Simulation summary

Crystal; Symmetry; System; Functional; Remark; Result
ScAgSe2; P-3m1, #164; at 3 GPa; PBE0; -; calculated direct gap E_g,dir 2.509 eV
CrNi2; P63/mmc, #194; -; hybrid DFT (HSE06); doubtful: the cell isn't fully relaxed; "electronic density of states near the Fermi level (within about 0.2 eV) 0.396 states/eV per atom; spin polarisation in the vicinity of the Fermi level -8.61 %; maximum spin magnetic moment on a single atom 3.205 Bohr magnetons"